According to RPBE ΔSCF on r²SCAN+rVV10 geometries, a surface Mo atom (bonded to 10 Mo, and to Si of the adsorbate; level with the adsorbate-free surface's top heavy atom; one of 2 alike) beside reacted SiH3Cl (split into SiH2 (on Mo), H (on Mo) and Cl (on Mo)) on bare Mo(110) (coverage 0.89 per nm²) (remark: its lab check passed, but had no case like this; other products may be lower) has a core-level Mo 3d5/2 binding energy (from the Fermi level, calibrated to one measured line) of 227.64 eV and a core-level Mo 3d5/2 binding-energy shift (relative to the substrate's own line) of -0.26 eV.